crystal  system  theory  remark  result
gaseous SnHBr3  name: tribromohydridotin  binary-encounter-Bethe (BEB) theory on Hartree-Fock orbitals with an ωB97M-V threshold  not checked against measurements  peak electron-impact total ionization cross section (TICS) 15.2 Å²; electron energy at the ionization cross section maximum 62 eV
gaseous SnCpCl3  name: trichloro(cyclopentadienyl)tin  binary-encounter-Bethe (BEB) theory on Hartree-Fock orbitals with an ωB97M-V threshold  not checked against measurements  peak electron-impact total ionization cross section (TICS) 22.4 Å²; electron energy at the ionization cross section maximum 72 eV
gaseous SiF3(Me-amd)  name: (N,N'-dimethylacetamidinato)trifluorosilane  binary-encounter-Bethe (BEB) theory on Hartree-Fock orbitals with an ωB97M-V threshold  not checked against measurements  peak electron-impact total ionization cross section (TICS) 17.4 Å²; electron energy at the ionization cross section maximum 93 eV
gaseous Mo(NtBu)2  name: bis(tert-butylimido)molybdenum  binary-encounter-Bethe (BEB) theory on Hartree-Fock orbitals with an ωB97M-V threshold  not checked against measurements; Hartree-Fock's electronic state may differ from DFT's; a ground state's spin is unsure  peak electron-impact total ionization cross section (TICS) 29.7 Å²; electron energy at the ionization cross section maximum 75 eV
gaseous SiH3(NH2)  name: aminosilane  binary-encounter-Bethe (BEB) theory on Hartree-Fock orbitals with an ωB97M-V threshold  not checked against measurements  peak electron-impact total ionization cross section (TICS) 6.85 Å²; electron energy at the ionization cross section maximum 69 eV
gaseous [CuBr]2  name: copper monobromide dimer  binary-encounter-Bethe (BEB) theory on Hartree-Fock orbitals with an ωB97M-V threshold  not checked against measurements; Hartree-Fock's electronic state may differ from DFT's  peak electron-impact total ionization cross section (TICS) 12.8 Å²; electron energy at the ionization cross section maximum 86 eV
gaseous MgH(iPr)  name: hydrido(isopropyl)magnesium  binary-encounter-Bethe (BEB) theory on Hartree-Fock orbitals with an ωB97M-V threshold  not checked against measurements  peak electron-impact total ionization cross section (TICS) 12.1 Å²; electron energy at the ionization cross section maximum 64 eV
gaseous Bi(vinyl)3  name: trivinylbismuth  binary-encounter-Bethe (BEB) theory on Hartree-Fock orbitals with an ωB97M-V threshold  not checked against measurements  peak electron-impact total ionization cross section (TICS) 19.6 Å²; electron energy at the ionization cross section maximum 66 eV
gaseous BMeI2  name: diiodo(methyl)borane  binary-encounter-Bethe (BEB) theory on Hartree-Fock orbitals with an ωB97M-V threshold  not checked against measurements  peak electron-impact total ionization cross section (TICS) 14.9 Å²; electron energy at the ionization cross section maximum 58 eV
gaseous Nb(NtBu)(OH)2  name: (tert-butylimido)dihydroxoniobium  binary-encounter-Bethe (BEB) theory on Hartree-Fock orbitals with an ωB97M-V threshold  not checked against measurements; Hartree-Fock's electronic state may differ from DFT's  peak electron-impact total ionization cross section (TICS) 20.4 Å²; electron energy at the ionization cross section maximum 80 eV
gaseous NbO(NH2)2  name: diamidooxoniobium  binary-encounter-Bethe (BEB) theory on Hartree-Fock orbitals with an ωB97M-V threshold  not checked against measurements; Hartree-Fock's electronic state may differ from DFT's  peak electron-impact total ionization cross section (TICS) 10.9 Å²; electron energy at the ionization cross section maximum 81 eV
gaseous WSCl4  name: tetrachlorosulfidotungsten  binary-encounter-Bethe (BEB) theory on Hartree-Fock orbitals with an ωB97M-V threshold  not checked against measurements; Hartree-Fock's electronic state may differ from DFT's  peak electron-impact total ionization cross section (TICS) 19.0 Å²; electron energy at the ionization cross section maximum 71 eV
gaseous FeF3  name: iron trifluoride  binary-encounter-Bethe (BEB) theory on Hartree-Fock orbitals with an ωB97M-V threshold  not checked against measurements; Hartree-Fock's electronic state may differ from DFT's  peak electron-impact total ionization cross section (TICS) 5.69 Å²; electron energy at the ionization cross section maximum 125 eV
gaseous CH3CO  name: acetyl radical  binary-encounter-Bethe (BEB) theory on Hartree-Fock orbitals with an ωB97M-V threshold  -  peak electron-impact total ionization cross section (TICS) 5.68 Å²
gaseous FeI2  name: iron diiodide  binary-encounter-Bethe (BEB) theory on Hartree-Fock orbitals with an ωB97M-V threshold  not checked against measurements; its ionization threshold is unsure; Hartree-Fock's electronic state may differ from DFT's  peak electron-impact total ionization cross section (TICS) 13.5 Å²; electron energy at the ionization cross section maximum 56 eV
gaseous SeEt2  name: diethylselenium  binary-encounter-Bethe (BEB) theory on Hartree-Fock orbitals with an ωB97M-V threshold  not checked against measurements  peak electron-impact total ionization cross section (TICS) 15.5 Å²; electron energy at the ionization cross section maximum 68 eV